Computed values

| Formula | Case | Theory | Remark | Result |
|---|---|---|---|---|
| B1-phase GaN with Mg occupying 33.3% and Nb occupying 16.7% of cation sites | σ = 0, single SQS configuration, Ga24Mg16Nb8N48 | DFT (PBEsol) | the same calculation in HSE06 missed its lab check | calculated energy gap (counting any defect levels) 1.31 eV |
| polar orthorhombic (Pca21) HfO2 with Sr on 3.12% of the cation sites and compensating vacancies on 1.56% of the O sites | (111) thin film, in-plane biaxial strain -2%, one Hf31SrO63 quasirandom supercell, homogeneous ferroelectric switching along the polar/spacer layer-exchange path | HSE06 on r2SCAN+rVV10 geometries | - | calculated energy gap (at the transition state) 5.50 eV |
| polar orthorhombic (Pca21) ZrO2 with Y on 3.12% of the cation sites, Sc on 3.12% of the cation sites and compensating vacancies on 1.56% of the O sites | stress-free, one quasi-random Zr30YScO63 cell, lowest unconstrained path found for polarization reversal in 32 formula units | HSE06 on r2SCAN+rVV10 geometries | - | calculated energy gap (at the transition state) 5.26 eV |
| m-Hf0.5Zr0.5O2 (space group P21/c) with uncompensated oxygen vacancies at 3.12% of oxygen sites | in-plane lattice fixed to the polar phase's (111) plane at 0% biaxial strain, most stable orientation of this phase, one Hf16Zr16O62 special quasirandom structure | HSE06 on r2SCAN+rVV10 geometries | not checked against measurements; the monoclinic phase is strongly distorted | calculated energy gap (counting any defect levels) 1.84 eV |